compound  symmetry  functional  result
tetragonal CoF<sub>6</sub>MnNi  P4<sub>2</sub>nm  r2SCAN+U  total magnetic moment per atom 0.0 μB per atom
monoclinic AlO<sub>8</sub>TlV<sub>2</sub>  C2/m  DFT-r2SCAN  electric field gradient (EFG) V<sub>zz</sub> at thallium nuclei 16.5 ×10²¹ V/m²; EFG asymmetry (Tl) 0.48; electric field gradient (EFG) V<sub>zz</sub> at aluminum nuclei -0.48 ×10²¹ V/m²; EFG asymmetry (Al) 0.40; magnitude of e²qQ/h at the Al site 1.69 MHz; highest Al NQR frequency 0.493 MHz
MgIn2GeO6  R3  r2SCAN shifted to the HSE06 gap  refractive index perpendicular to the c axis at 589 nm 1.98; refractive index for 589 nm light polarised parallel to the c-axis 1.92
monoclinic BrTe<sub>2</sub>TlU  P2<sub>1</sub>/m  r2SCAN+rVV10  effective density of states in the valence band at 300 K 4.8e+19 cm⁻³; energy separation to the next valence band of the same spin 0.12 eV; magnitude of the VBM offset between spin channels 0.54 eV
ScIr7  Fm-3m  DFT-r2SCAN  bulk elastic modulus 323 GPa
BaCaGa3  Cmcm  DFT-r2SCAN  smallest gallium–gallium separation d<sub>min</sub> 2.51 Å; NN Ca–Ga separation 3.19 Å; NN Ba–Ga separation 3.53 Å
La2ScRh3As4  P-4m2  DFT-r2SCAN  average interband ε₂ between 800 and 2500 nm 20
rhombohedral AuBa<sub>6</sub>Pd<sub>2</sub>Pt  R3  DFT-r2SCAN  calculated E<sub>gap</sub> 0.0 eV
AgInGeTe4  I-4  r2SCAN+rVV10  bulk elastic modulus 33 GPa
rhombohedral AuBi<sub>8</sub>Pd<sub>3</sub>  R-3  r2SCAN+rVV10  absorptive part of the interband relative permittivity at 0.5 eV 78; absorptive part of the interband relative permittivity at 0.75 eV 72; absorptive part of the interband relative permittivity at 1 eV 72; absorptive part of the interband relative permittivity at 1.25 eV 46; absorptive part of the interband relative permittivity at 1.5 eV 38; absorptive part of the interband relative permittivity at 2 eV 28
hexagonal Au<sub>3</sub>Sb<sub>4</sub>V<sub>2</sub>  P6<sub>3</sub>/mmc  DFT-r2SCAN  NN V–Sb separation 2.74 Å; smallest gold–gold separation d<sub>min</sub> 2.79 Å
tetragonal ordered Hf<sub>0.8</sub>Ti<sub>0.2</sub>Ru  P4/mmm  DFT-r2SCAN  electric field gradient (EFG) V<sub>zz</sub> at titanium nuclei -0.55 ×10²¹ V/m²; EFG asymmetry (Ti) 0.00; magnitude of e²qQ/h at the Ti site 3.27 MHz; highest Ti NQR frequency 0.700 MHz